According to r2SCAN+rVV10, HfCl4 adsorbed on a full inhibitor layer of acetylacetone (enol) (bound by Hacac + OH* → C5H7O2* + H2O; 4.1 per nm²), less one molecule per cell, on amorphous MoO₃ slab with a surface OH density of 4.1 per nm², modeling the native oxide on molybdenum (slab cell with a surface area of 1.46 nm²) (remark: a better pose may have been missed; one patch of a glass that a learned potential made; the inhibitor has turned some surface atoms into loose molecules, and may etch; the reference layer relaxed to a lower form) has a nearest-neighbor distance from the molecule's Hf to inhibitor O of 2.27 angstrom, a Hf height of the precursor above the pristine layer's top heavy atom of -0.3 angstrom and a total Bader charge of the adsorbed molecule of -0.10 e.

At the r2SCAN+rVV10 level, (cyclopentadienyl)tris(dimethylamido)hafnium adsorbed on a full inhibitor layer of acetylacetone (enol) (bound by Hacac + NH2* → C5H7O2* + NH3; 3.4 per nm²) on amorphous Si3N4 with 4.3 NH2 and 4.3 NH per nm² (1.16 nm² cell) (remark: one patch of a glass that a learned potential made; the slab has a lower form) shows a nearest-neighbor distance from the molecule's Hf to inhibitor O of 2.35 angstrom, a Hf height of the precursor above the pristine layer's top heavy atom of 2.3 angstrom and a total Bader charge of the adsorbed molecule of -0.01 e.